DFT results

At the PBEsol level, a (100) film of SrLa4Pt4 (about 10 Å thick (on the ordered crystal's own axes), with Y for the outermost La) shows a DOS near EF (about ±0.2 eV) of 0.669 states/eV per atom. According to HSE06, the (010) surface of SnSi6C (Cm) (7.3 Å film) has a CBM depth below vacuum of 4.46 eV. At the PBEsol level, a (112̄0)-oriented BaAgP surface (P6₃/mmc, No. 194) (film thickness 6.6 Å) shows an ionization energy of 3.56 eV. According to PBEsol, a (100)-oriented Ca₃Hf₂TaN₆ surface (C2/m, No. 12) (film thickness 6.9 Å) has an E_surf of 1.21 J/m2. According to LDA, a (100)-oriented TiIr₂ surface (Cmmm, No. 65) (film thickness 7.7 Å) has a DOS near EF (about ±0.2 eV) of 0.872 states/eV per atom. At the HSE06 level, a (101̄1)-oriented Sn₃As₂S₆ surface (P3̄, No. 147) (film thickness 13.2 Å) shows a theoretical band gap of 1.75 eV. At the r2SCAN level, ordered ZrSn₀.₃₇₅Si₀.₁₂₅Ge₀.₅ (Cm, No. 8) shows a crystal density of 7.201 g/cm³, a mean distance to the closest neighbouring atom of 2.740 Å, a cell length a of 11.08 Å, a b lattice parameter of 8.068 Å, a lattice constant c of 9.114 Å and an angle between the a and c axes of the conventional cell of 127.3 °. At the HSE06 level, a (112̄0)-oriented ordered ScSe₀.₅S₀.₅ surface (P6₃/mmc, No. 194) (film thickness 7.3 Å) shows a DOS near EF (about ±0.4 eV) of 0.458 states/eV per atom. At the r2SCAN level, Li₆La₂Ag₇Au (Pm, No. 6) shows a theoretical band gap of 0.00 eV. According to PBEsol, the (10-11) surface of Au4Zn (R-3m) (5.0 Å film) has a DOS near EF (about ±0.2 eV) of 0.315 states/eV per atom. At the OFR2 level, Be substituting for Ni in Ni2B (I4/mcm) (1 in 16) (remark: doubtful: it includes the strain energy of another functional's geometry) shows a ΔE_sub of -0.16 eV. According to PBEsol, a (100)-oriented CuAuSn surface (I4/mmm, No. 139) (film thickness 8.2 Å) has an E_surf of 0.97 J/m2.